HfFeCo [Imma], (100) surface by r²SCAN => surface energy 2.73 J/m2
BLiSi [F-43m] by r²SCAN => formation energy -0.18 eV/atom
Er2Pt2O7 [Fd-3m] by r²SCAN => formation energy -2.28 eV/atom
C4MoTi3 [Cmmm] by r²SCAN => magnetic moment 0.00 μB/atom
AgKMgO4Si [Pc] by r²SCAN => volume 14.0 Å³/atom
CuPS [Pnma], (011) surface by r²SCAN => surface energy 0.47 J/m2
Co17Eu2 [R-3m] by r²SCAN => magnetic moment 0.82 μB/atom
(001) Lu4O21Sc11 surface [P-1] by PBEsol => surface energy 1.35 J/m2
cadmium selenogallate (CdGa2Se4) [R3] by r2SCAN+rVV10 => shear modulus 18 GPa, Young's modulus 46 GPa
Ba2AcSF5 [P4/nmm], (103) surface by r²SCAN => ionization potential 4.35 eV
Al2ReW2 [Cmmm] by r²SCAN => shear modulus 128 GPa, Young's modulus 325 GPa
As3KSi8 [C2/m] by r²SCAN => formation energy -0.16 eV/atom